Simulation summary

dangling-bond center on nitrogen bonded to two silicon atoms in the interfacial region of SiO2 on Si3N4, 6.6 Å into the amorphous Si3N4 from interface 2, total charge 0, reaction: N-H → bare N + H on a nearby anion
functional: r²SCAN
remark: one path at one site in one model; not checked against measurements
barrier for the forward reaction: 1.60 eV
reverse barrier: 0.17 eV
reaction energy, ΔE: 1.43 eV